DFT (r2SCAN) run on a Si vacancy near the interface of SiO2 on 4H-SiC(11-20), 5.3 Å into the 4H-SiC from interface 1, at a site bonded to 4 C (remark: one site in one model; a metastable level in HSE06; the defect moves or rebonds away from this site; the same calculation in HSE06 missed its lab check) finished: Fermi level above the 4H-SiC VBM at which charge states +1 and 0 have equal formation energy = 1.63 eV, Fermi level above the 4H-SiC VBM at which charge states 0 and -1 have equal formation energy = 1.13 eV